isolated neutral Ne–Ti diatomic system, lowest electronic state found, classical scattering by the repulsive part of the potential, by centre-of-mass energy
functional: scalar-relativistic MP2
remark: not checked against measurements
momentum-transfer cross section (at 100 eV): 2.56 Å²
momentum-transfer cross section (at 300 eV): 1.37 Å²
momentum-transfer cross section (at 1000 eV): 0.655 Å²
momentum-transfer cross section (at 3000 eV): 0.277 Å²

CaCu5-type LaCu5 (space group P6/mmm, no. 191)
functional: r2SCAN
remark: not checked against measurements
ballistic conductance per area (across the (0001) plane): 0.914 ×10¹⁵ S/m²
ballistic conductance per area (across the (10-10) plane): 0.587 ×10¹⁵ S/m²
ballistic conductance per area (across the (11-20) plane): 0.600 ×10¹⁵ S/m²
ballistic conductance per area (across the (10-11) plane): 0.842 ×10¹⁵ S/m²
ballistic conductance per area (mean over all planes): 0.744 ×10¹⁵ S/m²

HCl adsorbed on Si-terminated MnP-type RhSi(011) (axes b < a < c)
functional: r2SCAN+rVV10//rev-vdW-DF2
remark: the same calculation in rev-vdW-DF2 missed its lab check
adsorption energy (negative if bound): -0.37 eV

low-density a-InGaZnO4 (ρ = 5.53 g/cm³), O atom (bonded to 1 In, 1 Ga and 2 Zn at 1.89 to 2.42 Å), defect-free, quenched sample 1
functional: r2SCAN
remark: such values missed their lab check; a learned potential made the glass
quadrupole coupling C_Q of ¹⁷O: -3.08 MHz
field-gradient asymmetry η: 0.82

alpha-quartz SiO2, pair made of Ga incorporated on the Si sublattice and C incorporated on the Si sublattice (Ga(Si)–C(Si)), charge 0, C1 symmetry, atom: the defect's C, with 3 O as neighbours
functional: r2SCAN
on-site force constant (stiffest axis, with all other atoms held): 85.0 eV/Å²
on-site force constant (middle axis, with all other atoms held): 62.0 eV/Å²
on-site force constant (softest axis, with all other atoms held): 19.9 eV/Å²

CH2NH(ads) on Ru(10-15)
functional: detailed balance with unit sticking on optB88-vdW//rev-vdW-DF2
remark: the same calculation in rev-vdW-DF2 missed its lab check on binding energies
log10 of the desorption rate constant in s⁻¹ (200 °C): -6.3
log10 of the desorption rate constant in s⁻¹ (300 °C): -2.2
log10 of the desorption rate constant in s⁻¹ (400 °C): 0.6

gas-phase ion-pair formation e⁻ + AuCl(CNMe) → Au(CNMe)⁺ + Cl⁻ + e⁻, CNMe: methyl isocyanide
functional: CCSD(T)//ωB97X-D3(BJ)
remark: not checked against measurements
thermochemical threshold energy at 0 K: 7.55 eV

dissociative electron ionisation of an isolated BH2(AsH3) molecule giving neutral BH(AsH3), H⁺ and 2 outgoing electrons
functional: CCSD(T)//ωB97X-D3(BJ)
remark: not checked against measurements; a ground state's spin is unsure; a species has a lower, rearranged form; the neutral has a lower form
thermochemical threshold energy at 0 K: 17.85 eV

gaseous Zr(SH)2⁻, anion of: bis(sulfanyl)zirconium
functional: ωB97M-V//ωB97X-D3(BJ)
ground-state spin multiplicity: 2

bilayer of α-In2Se3-type Ga2S3 (fourfold side down) on α-In2Se3-type Ga2S3 (fourfold side up) in AcBbA BaAcB stacking, sites lettered from the bottom, anions in capitals
functional: rev-vdW-DF2
remark: not checked against measurements; sensitive to the choice of valence shells
interlayer spacing between the facing atomic planes: 3.175 Å

clean (110) surface of tungsten, trimethoxy(phenyl)silane adsorbed, 1.13 nm² cell
functional: transition-state theory on rev-vdW-DF2//r2SCAN+rVV10
remark: this method missed its lab check on desorption; crowded by its periodic images
Arrhenius activation energy of molecular desorption (250 °C): 4.08 eV
log10 of the rate constant of molecular desorption in s⁻¹ (150 °C): -26.7
log10 of the rate constant of molecular desorption in s⁻¹ (250 °C): -17.4
log10 of the rate constant of molecular desorption in s⁻¹ (350 °C): -11.1
log10 of the rate constant of molecular desorption in s⁻¹ (450 °C): -6.6

gas-phase EI fragmentation OsO4 + e⁻ → [OsO3]⁺ + O + 2e⁻
functional: r2SCAN-D4//ωB97X-D3(BJ)
remark: not checked against measurements
thermochemical threshold energy at 0 K: 15.99 eV

dissociation of adsorbed Mo(CH2CHCHCH) into Mo* and CH2CHCHCH* on Mo(110)
functional: optB88-vdW//rev-vdW-DF2
remark: the same calculation in rev-vdW-DF2 missed its lab check
activation barrier from the adsorbed reactant: 0.54 eV

gaseous Ir(Me-amd)(C2H4)2⁻, doublet, anion of: (N,N'-dimethylacetamidinato)bis(ethylene)iridium
functional: ωB97X-D3(BJ)
largest C2H4-Ir-N angle: 112 degrees
N-Ir-N angle: 58 degrees

amorphous HfO2 between TiN(001) electrodes with 5.2 more O per nm², N atom (bonded to 5 Ti at 2.07 to 2.18 Å; 2.7 Å from the defect's centre; in the electrode's outer plane) at Ti on Hf's site (2.6 Å into the amorphous HfO2 from the electrode's outer plane) in a stack
functional: LAK ΔSCF on r2SCAN geometries
remark: atoms' shifts narrowly missed their lab check; one small model of the interface; the stack has a lower, rebuilt form
core-level N 1s binding energy (from the Fermi level, calibrated to one measured line): 396.40 eV
core-level N 1s binding-energy shift (relative to the mean line inside the electrode without the defect): -0.83 eV

clean TiN(100) surface, reaction HfI4 → HfI3* + I*, 1.16 nm² cell, gas at 10 Pa
functional: transition-state theory on rev-vdW-DF2//r2SCAN+rVV10
remark: this method missed its lab check on sticking probabilities
Arrhenius activation energy of the reaction from the adsorbed state (250 °C): 1.02 eV
log10 of the rate constant of the reaction from the adsorbed state in s⁻¹ (250 °C): 3.0
log10 of the reverse rate constant in s⁻¹ (250 °C): 12.4
log10 of the forward rate per site in s⁻¹, ignoring the reverse reaction (250 °C): 3.0

BaIr2In9 (space group P6/mmm), r2SCAN structure
functional: LAK
product ρλ of resistivity and mean free path (constant mean free path, along a): 49.2 ×10⁻¹⁶ Ω m²
product ρλ of resistivity and mean free path (constant mean free path, along c): 34.0 ×10⁻¹⁶ Ω m²
product ρλ of resistivity and mean free path (constant mean free path, from the conductivity's mean over directions): 42.8 ×10⁻¹⁶ Ω m²

gaseous Sn(NEtMe)2, name: bis(ethylmethylamido)tin
functional: ωB97X-D3(BJ)
Sn-N distance (center to ligand): 2.031 Å
N-Sn-N angle: 99 degrees

palladinite (PdO), r2SCAN structure
functional: PBEsol + Boltzmann transport with a constant mean free path
remark: not checked against measurements; it has a gap, or nearly one, in some functional, so may be no metal
transverse orbital magnetoresistance Δρ/ρ (averaged over three axes, with field times mean free path at 100 T nm): 3.4 %
transverse orbital magnetoresistance Δρ/ρ (averaged over three axes, with field times mean free path at 1000 T nm): 98 %
longitudinal orbital magnetoresistance Δρ/ρ (averaged over three axes, with field times mean free path at 100 T nm): 1.3 %
longitudinal orbital magnetoresistance Δρ/ρ (averaged over three axes, with field times mean free path at 1000 T nm): 21 %

a free-standing (011) film of 12 cation layers cut from non-polar orthorhombic (Pbcn) Hf0.5Zr0.5O2, indexed on a 4.9 × 5.7 × 5.2 Å cell, Hf and Zr in alternate planes, bare
functional: r2SCAN+rVV10
remark: not checked against measurements; the k-mesh can miss a band edge
electron affinity (from the bulk band edge, face with the higher vacuum level): 2.86 eV
electron affinity (from the bulk band edge, face with the lower vacuum level): 2.46 eV

isolated neutral Ru–Pb diatomic system, lowest electronic state found, relative to the separate atoms
functional: scalar-relativistic Hartree-Fock
remark: not checked against measurements; lacks spin-orbit coupling, which matters here
interaction energy (1.1 Å apart): 200.6 eV
interaction energy (1.2 Å apart): 133.8 eV
interaction energy (1.3 Å apart): 90.10 eV
interaction energy (1.4 Å apart): 61.15 eV
interaction energy (1.5 Å apart): 41.36 eV
interaction energy (1.6 Å apart): 27.89 eV

aqueous-phase Ge–H bond breaking by the OH⁻ ion in GeH(GeH3)2-H (a molecular model of germanium), 3 further explicit waters, etchant at 1 mol/L, an alternative to the lowest path found, direct path with no adduct
functional: ωB97M-V/SMD//B3LYP-D4
remark: this method missed its lab check; ωB97M-V's barriers for Ge and SiGe are far above those from measured etch rates
Gibbs energy barrier at 25 °C (largest rise from the reactants or any minimum reached first): 133.7 kJ/mol

isolated neutral Ba–Tl diatomic system, lowest electronic state found, spin-unrestricted
functional: scalar-relativistic CCSD(T)
remark: unlike r2SCAN's
net number of unpaired spins (0.8 Å apart): 5
net number of unpaired spins (1 Å apart): 3

Mo-doped polar orthorhombic (Pca2_1) ZrO2 with Mo on 6.25% of the cation sites and compensating vacancies on 3.12% of the cation sites, stress-free, one quasi-random Zr29Mo2O64 cell
functional: HSE06
remark: not checked against measurements
lattice constant a: 5.314 Å
lattice constant b: 5.044 Å
lattice constant c: 5.081 Å